Computed values

Compound	Space group	Case	Method	Remark	Distance from the N atom to its nearest neighbour, La (charge 0) [Å]	Displacement of the N atom from the lattice site (charge 0) [Å]	Distance from the N atom to its nearest neighbour, La (charge -1) [Å]	Displacement of the N atom from the lattice site (charge -1) [Å]
cubic lanthanum oxide	Ia-3	nitrogen on the oxygen site (N(O))	HSE06	this charge state isn't settled	2.45	0.07	2.37	0.01